Simulation summary

| formula | symmetry | theory | remark | directional harmonic mean hole mass ⟨1/mh*⟩⁻¹ [m₀] |
|---|---|---|---|---|
| Sc2InGaSe6 | R3 | GLLB-SC | doubtful | 0.755 |